Within DFT-r2SCAN, PdAu2 intermetallic (space group I4/mmm, #139) is found to have an ε1 at 633 nm of -7.9 and an imaginary relative permittivity (2nk) at 633 nm of 15.

barium gadolinium fluoride (BaGdF5) (space group C2/c, #15) was studied in DFT-r2SCAN, where its effective density of states at the valence band edge at 300 K equals 4.6e+20 cm^-3, its E(VB) − E(VB−1) in the spin channel of the valence-band maximum equals 0.00 eV and its splitting between the highest spin-up and highest spin-down valence states equals 0.34 eV.

CrFe14Ir (space group Cmmm) was studied in DFT-r2SCAN, where its nearest-neighbour spacing d(Fe–Fe) equals 2.44 Å, its Cr–Fe nearest-neighbor distance equals 2.51 Å and its Fe–Ir nearest-neighbor distance equals 2.51 Å.

Within r2SCAN+rVV10, C17H23NO4 (space group P1) is found to have a single-crystal elastic constant C44 of 9.7 GPa, a single-crystal elastic constant C55 of 8.8 GPa, a single-crystal elastic constant C66 of 8.0 GPa, a single-crystal elastic constant C14 of 0.1 GPa, a single-crystal elastic constant C15 of -0.5 GPa and a single-crystal elastic constant C16 of -0.9 GPa.

Li2CrF6 (space group P21/c) was studied in r2SCAN+U, where its me* at 5° from c equals 15 m₀ and its electron effective mass along b equals 22 m₀.

Within r2SCAN+rVV10, GaSnBiTe (space group R3m) is found to have a N(EF) with SOC of 0.11 per eV per atom.

scandium gallium germanide (ScGaGe) (space group Cmmm, #65) was studied in DFT-r2SCAN, where its single-crystal elastic constant C11 equals 154 GPa, its single-crystal elastic constant C12 equals 58.2 GPa, its single-crystal elastic constant C13 equals 62.1 GPa, its single-crystal elastic constant C22 equals 112 GPa, its single-crystal elastic constant C23 equals 53.6 GPa and its single-crystal elastic constant C33 equals 164 GPa.

Rb2CuCl3F (space group Amm2) was studied in r2SCAN+rVV10, where its calculated lowest direct bandgap equals 1.55 eV.